compound & system & method & remark & result \\
\hline
gaseous Zr(OMe) & name: methoxozirconium & binary-encounter-Bethe (BEB) theory on Hartree-Fock orbitals with an ωB97M-V threshold & not checked against measurements; Hartree-Fock's electronic state may differ from DFT's & total electron ionization (EI) cross-section maximum 10.3 Å²; electron energy at which the ionization cross section peaks 60 eV \\
β-Si₃N₄(0001) surface terminated with 6.0 NH₂ and 6.0 NH per nm² & band of the scissor of NH2 bonded to Si (one mode per cell) at the reacting site before the step N-H* + SiH2I2 → N-SiH2I* + HI, in-plane cell area of 1.5 nm² & rev-vdW-DF2 & such values missed their lab check in r2SCAN+rVV10 & harmonic vibrational frequency 1479 1/cm \\
hydroxylated monoclinic ZrO2(-111), with 4.5 bridging OH per nm² & bis(ethylcyclopentadienyl)ruthenium adsorbed on a full inhibitor layer of acetylacetone (enol) (bound by Hacac + OH* → C5H7O2* + H2O; 3.0 per nm²), 1.33 nm² cell & transition-state theory on r²SCAN+rVV10 & not checked against measurements; with estimated vibrations & Ea(molecular desorption, 250 °C) in the Arrhenius rate law 0.59 eV; base-10 logarithm of the Arrhenius A factor for non-dissociative desorption in s⁻¹ at 250 °C 18.2; log10 of the first-order rate constant for molecular desorption in s⁻¹ at 150 °C 11.1; log10 of the first-order rate constant for molecular desorption in s⁻¹ at 250 °C 12.5 \\
the gas-phase ion-pair formation e⁻ + SeI2 → SeI⁺ + I⁻ + e⁻ & - & ωB97M-V//ωB97X-D3(BJ) & not checked against measurements & thermochemical threshold Eth(0 K) 7.32 eV \\